- GeHf3O8 [No. 47]: HSE calculated band gap 3.30 eV
- D03 Cu3Al, using the Ni3Al cell parameters: GGA-PBE calculated band gap 0.00 eV